Simulation summary

compound	symmetry	functional	DOS effective mass md* of the conduction band [m0]	NC (300 K) [cm⁻³]	gap to the next-higher conduction band in the same spin channel [eV]	separation between Ec↑ and Ec↓ [eV]	effective mass of a hole (m*h) [m0]	mdh* [m0]
cesium actinium neptunium telluride Cs3Ac2NpTe6	C2/m	r2SCAN+rVV10	0.84	1.9e+19	0.11	0.12	1.9	1.0